Simulation summary

Formula, Symmetry, System, Theory, Remark, Result
CrB-type IrTh, -, "Cd incorporated on the Ir sublattice, 1-in-12 replacement", r²SCAN, "doubtful: the average over energy may be far from the value at the Fermi level itself, and can even change the other way", density of states within about 0.4 eV of the Fermi level 0.579 states/eV per atom
Al3Ca2As3, P4mm, "neutral Al vacancy (10-fold site), 32-atom simulation cell", r²SCAN, -, density of states within about 0.4 eV of the Fermi level 0.296 states/eV per atom
Hf3CN2, P2/m, "O incorporated on the N sublattice (site 1 of 3), doped with 12.5% oxygen", optB88-vdW, -, density of states within about 0.4 eV of the Fermi level 0.268 states/eV per atom
MnCrTl2Cl6, P4/mmm, "O incorporated on the Cl sublattice (next to 2 Cr), doped with 8.33% oxygen", GGA-PBEsol, -, density of states within about 0.4 eV of the Fermi level 0.233 states/eV per atom; spin polarisation near the Fermi level 95.00 %; net spin moment of the cell 17 μB; largest spin moment on one atom 4.284 μB
ZrHfYLi, P3m1, "Ta incorporated on the Hf sublattice, doped with 25% tantalum", GGA-PBE, -, density of states within about 0.4 eV of the Fermi level 1.094 states/eV per atom
NbYSi4, Amm2, "neutral interstitial Nb, 30-atom simulation cell", GGA-PBE, -, density of states within about 0.4 eV of the Fermi level 0.378 states/eV per atom
In2AlN2As, Pm, "Zn substituting for Al (site 1 of 2), 1 in 4", GGA-PBE, -, density of states within about 0.4 eV of the Fermi level 0.082 states/eV per atom
Re2C, P6_3/mmc, -, GGA-PBEsol, -, density of states within about 0.4 eV of the Fermi level 0.254 states/eV per atom